Ag5CuMg2 (Pbam, No. 55), Mg-site Zn (Zn_Mg), substituted fraction x = 1/8 / vdW-DF3-opt2 / near-Fermi-level density of states (DOS, window half-width ≈ 0.4 eV): 0.289 states/eV per atom
PtS4Se3Y8 (R-3m, No. 166), neutral B in an interstitial position (B_i), 32 atoms/cell / optB88-vdW / near-Fermi-level density of states (DOS, window half-width ≈ 0.4 eV): 0.450 states/eV per atom